First-principles data

r2SCAN ΔSCF on r2SCAN+rVV10 geometries predicts that a surface Al atom (bonded to 6 Ru and 3 Al, and to C and W of the adsorbate; 0.1 Å below the adsorbate-free surface's top heavy atom) beside intact adsorbed W(CO)6 on bare RuAl(110) (coverage 1.00 per nm²) (remark: its lab check passed, but had no case like this; its calibration, in a metal, may not carry over; at best metastable, as a reacted form is lower) has an Al 2p3/2 binding energy (referenced to the Fermi level, calibrated to one measured line) of 72.21 eV.
r2SCAN+rVV10 predicts that Cu(111) under a methylated silica monolayer that faces it with 4 hydroxyl groups per Si8O12 cell (a model of a low-k dielectric) (remark: an idealized interface) has a minimum Cu–H interatomic distance of 2.43 Å, a minimum Cu–O interatomic distance of 2.27 Å, a minimum Cu–Si interatomic distance of 3.72 Å, a work function including the monolayer's own dipole of 3.41 eV and a Bader charge of the monolayer per cell of -0.17 e.
transition-state theory with Eckart tunneling on PBE0-D3(BJ)//ωB97X-D3(BJ) gives the gas-phase ligand exchange Rh(acac)(cod) + AlH3 → RhH(cod) + AlH2(acac) (acac: acetylacetonate, cod: 1,5-cyclooctadiene) (remark: not checked against measurements; in ωB97M-V at 300 °C it's limited by collisions, so only an upper bound; a lower saddle may exist; overstated, as the saddle lies below the reactants; the pair may be trapped as a complex) a log₁₀[k∞(100 °C)/(cm³ molec⁻¹ s⁻¹)] of -9.4, a log₁₀[k∞(200 °C)/(cm³ molec⁻¹ s⁻¹)] of -9.3, a log₁₀[k∞(300 °C)/(cm³ molec⁻¹ s⁻¹)] of -9.3 and a log₁₀[k∞(400 °C)/(cm³ molec⁻¹ s⁻¹)] of -9.2.
PBEsol predicts that InBi (P4/nmm) (r2SCAN structure) (remark: without dispersion, so weakly bound layers or chains may lie too far apart) has an a-axis ρ₀λ figure of merit in the constant-mean-free-path approximation of 28.4 ×10⁻¹⁶ Ω m², a c-axis ρ₀λ figure of merit in the constant-mean-free-path approximation of 38.5 ×10⁻¹⁶ Ω m² and a ρλ product (constant mean free path, from the direction-averaged conductivity) of 31.1 ×10⁻¹⁶ Ω m².
r2SCAN+rVV10 predicts that Zr(NMe2)4 adsorbed on fluorinated α-Al2O3(0001), with 15.3 bridging F per nm² (coverage 0.73 per nm², intact) (remark: not checked against measurements) has a binding energy to the surface (negative if bound) of -0.59 eV.
one-shot HSE06 on r2SCAN+rVV10 orbitals and geometries predicts that a free-standing (110) film of 4 cation layers cut from rutile (P42/mnm) GeO2 (2×1 cell, with 2 H2O taken up on each face per 36 Å² cell) (remark: this method missed its lab check; sensitive to the arrangement of H; the k-mesh can miss a band edge) has a depth of the bulk valence band maximum below the average of the two surface vacuum levels of 7.89 eV.
ωB97X-D3(BJ) predicts that gaseous As(SH)⁺ (doublet, cation of: (sulfanyl)arsenic) has a ZPE of 0.244 eV.
r²SCAN predicts that Ni on Cu's site in Cu2O (Pn-3m) has a Bader charge on Ni for defect charge state q = 0 of 0.53 e and a Bader charge on Ni for defect charge state q = -1 of 0.29 e.
r2SCAN+rVV10 gives a metal-ferroelectric-metal stack of (001)-oriented P4mm KNbO3 and Au(001) electrodes at zero bias (17 cation planes thick, ending in NbO2, fcc Au strained to fit the film, abrupt single-domain model) (remark: not checked against measurements) an out-of-plane strain at the film center relative to bulk with the same in-plane lattice parameters of -1.0 % and an average out-of-plane polar cation–anion displacement in the bulk of 0.14 Å.
transition-state theory on r2SCAN+rVV10 predicts that (cyclopentadienyl)tris(dimethylamido)hafnium adsorbed on a full inhibitor layer of methanethiol (bound by MeSH → CH3S* + ½ H2; 8.1 per nm²), less one molecule per cell, on pristine W(110) (1.48 nm² surface unit cell) (remark: not checked against measurements; the reference layer relaxed to a lower form; with estimated vibrations) has a 150 °C rate constant for desorption as the intact molecule, as log10(k/s⁻¹) of 11.7.
HSE06+rVV10 on r2SCAN+rVV10 geometries gives W on free-standing pristine 1L h-BN under +6% biaxial strain (tensile) (remark: the same calculation in r2SCAN+rVV10 missed its lab check) an adsorption energy at the most stable site, relative to the isolated atom (positive = bound) of 0.45 eV and an energy at the top of the pass-through barrier, relative to the atom far from the sheet of 1.50 eV.
r²SCAN predicts that a Zn atom (bonded to 4 O; 2.69 Å from the defect) at interstitial H (charge +1; as a hydroxyl; nearest metals Ga at 2.3 Å, In at 2.6 Å, Ga at 2.6 Å, Zn at 2.7 Å and Ga at 2.9 Å) in InGaZnO4 in the amorphous phase (remark: such values missed their lab check; a learned potential made the glass; the sign means little, as η is near 1) has a ⁶⁷Zn quadrupole coupling C_Q (eQV_zz/h) of 21.0 MHz and a η (EFG) of 0.96.
HSE06 + transition-state theory with a kT/h prefactor predicts that an O vacancy near the interface of amorphous Al2O3 on amorphous InGaZn4O7 (6.7 Å into the amorphous InGaZn4O7 from interface 2, total charge +1, reaction: H in the O vacancy → the vacancy + H on a nearby anion) (remark: one path at one site in one model; not checked against measurements) has a log10 kf (kf in s⁻¹, ZPE-corrected) at 125 °C of -4.5 and a log10 kf (kf in s⁻¹, ZPE-corrected) at 400 °C of 2.8.
HSE06 gives a copper substitutional (Cu_Si) in diamond cubic silicon (charge +1, spin 1, about C3v symmetry, nucleus: Si with 4 Si at 2.35 to 2.36 Å, 3.85 Å from the atom with the most spin, mean of 6 alike) (remark: the ground state is unsure; the isotropic part lacks core polarization) a weakest principal silicon-29 hyperfine coupling of -0.28 MHz, a ²⁹Si principal hyperfine coupling constant (intermediate in magnitude) of -0.78 MHz and a largest-magnitude principal value of the ²⁹Si hyperfine tensor of -7.37 MHz.
rev-vdW-DF2 predicts that HfCl4 adsorbate on the clean (0001) surface of cobalt (coverage 1.19 × 10¹⁴ cm⁻², molecular state) (remark: the same calculation in r2SCAN+rVV10 missed its lab check) has a binding energy to the surface (negative if bound) of -1.90 eV.
LDA predicts that HfO2 in the tetragonal P42/nmc phase with 6.25% silicon substitution on the cation sublattice (in-plane cell vectors of the polar phase's (111) plane scaled by -3% biaxial strain, own orientation of lowest energy, one special quasi-random Hf30Si2O64 cell) (remark: the same calculation in r2SCAN+rVV10 missed its lab check; the tetragonal cell is distorted, and is tetragonal only on average) has a tr(ε^S)/3 (static, relative) of 21.6, an out-of-plane static permittivity at fixed strain, fourfold axis about 55° from the film normal of 20.8, a lowest eigenvalue of the clamped static dielectric tensor of 17.5, an intermediate principal value of the clamped static dielectric tensor of 20.9 and a largest principal low-frequency dielectric constant, clamped (fixed strain) of 26.5.